With r2SCAN+rVV10, we obtain for monoclinic YbYI5 [P21/c, No. 14] a D_calc of 5.27 g/cm3, an energy above the convex hull of competing phases of 64 meV atom⁻¹ and a cohesive energy per atom of 3.59 eV per atom.

Calculations on Zn2Sb2S5 [Pba2] with r2SCAN+rVV10 yield a D_calc of 4.09 g/cm3, an energy above the convex hull of competing phases of 93 meV atom⁻¹ and a cohesive energy per atom of 3.22 eV per atom.

Calculations on tetragonal ZnFeO2 [P-4m2, No. 115] with r2SCAN+U yield an E_form of -1.53 eV per atom.

With r2SCAN+U, we obtain for Cu2MgO4 [Fd-3m] a mean atomic volume of 10.2 Å³ per atom.

With r2SCAN, we obtain for monoclinic Hf3Ti2Co2Pd13 [C2/m, No. 12] a D_calc of 11.75 g/cm3, an energy above the convex hull of competing phases of 62 meV atom⁻¹, a cohesive energy per atom of 5.23 eV per atom and an electronic density of states at the Fermi level N(EF) of 0.37 per eV per atom.

Calculations on orthorhombic ZrTiAs2Te2 [Pmmm, No. 47] with r2SCAN+rVV10 yield a net magnetization of 0.00 Bohr magnetons per atom.

With r2SCAN, we obtain for orthorhombic Fe8Rh3Pd [Immm, No. 71] a mean atomic volume of 13.0 Å³ per atom.

Calculations on orthorhombic lithium orthoplumbate (Li4PbO4) [Cmcm, No. 63] with r2SCAN yield a G of 41 GPa and an E-modulus of 104 GPa.

Calculations on orthorhombic TcMn2Fe [Pmmm, No. 47] with r2SCAN yield an E_form of 0.07 eV per atom.

With r2SCAN+rVV10, we obtain for monoclinic CrRhS3 [P21/m, No. 11] a calculated E_gap of 0.50 eV.

With HSE06, we obtain for cubic Sr3PbSe4 [Pm-3m, No. 221] a calculated minimum direct band gap of 1.79 eV and a calculated Eg (with SOC) of 0.64 eV.

With r2SCAN, we obtain for a (101) slab of orthorhombic MnRhSi [Pnma, No. 62] a γ_surf of 1.73 J/m².

Calculations on TeSe2 [Ama2] with r2SCAN+rVV10 yield a D_calc of 4.70 g/cm3, an energy above the convex hull of competing phases of 52 meV atom⁻¹ and a cohesive energy per atom of 2.60 eV per atom.

With r2SCAN+U+rVV10, we obtain for NiMoCl6 [R-3] a bulk elastic modulus of 43 GPa.

With r2SCAN, we obtain for cubic CuV2S4 [F-43m, No. 216] a bulk elastic modulus of 102 GPa.

Calculations on orthorhombic TiRu2P3 [Pmn21, No. 31] with r2SCAN+rVV10 yield an E_form of -0.77 eV per atom.

Calculations on KPb4B3N6 [Im-3m] with r2SCAN yield a mean atomic volume of 16.6 Å³ per atom.

Calculations on cubic Ra3Fe4O9 [Im-3, No. 204] with r2SCAN+U yield an E_form of -2.13 eV per atom.

Calculations on trigonal iron diselenide (FeSe2) [P-3m1, No. 164] (double counting: fixed, kelvin: 600) with PBEsol+DMFT at 600 K with a fixed double counting, paramagnetic yield a PM-state E_gap (DMFT) of 0.0 eV, a m*/m_DFT from DMFT of 2.90, an electronic specific heat coefficient γ per formula unit from dynamical mean-field theory of 41.8 mJ/(mol K²), a maximum persistent local magnetic moment along one axis in the paramagnetic state (DMFT) of 1.50 μ_B and a largest DMFT instantaneous on-site magnetic moment (z component) of 2.17 μ_B. Measurements on FeSe2 (Pnnm) find a band gap of 0.9 eV.

Calculations on trigonal CaMgBe4P4 [P-3m1, No. 164] with r2SCAN yield a net magnetization of 0.00 Bohr magnetons per atom.

Calculations on monoclinic Rb3Y2(AsO4)3 [C2/c, No. 15] with a fit to the RPA's screening (on r2SCAN's bands) yield a range-separation parameter μ of 1.32 Å⁻¹.

Calculations on monoclinic CuSeS3 [P21, No. 4] with r2SCAN+rVV10 yield an E_form of -0.09 eV per atom.

Calculations on a (013) slab of orthorhombic Mn2ZnAl3 [Pmma, No. 51] with r2SCAN yield a work function Φ of 4.37 eV.

Calculations on KCu2As [I41/amd] with HSE06 yield a calculated E_gap of 1.36 eV.